Within DFT-HSE06, the oxygen vacancy complexed with chlorine in the vicinity of the interface of amorphous Al2O3 with bixbyite-type In2O3(001) (1.9 Å into the amorphous Al2O3 from interface 1) (remark: one site in one model; shallow levels aren't counted) is found to have a stable charge state across the band gap of bixbyite In2O3 of 1 e.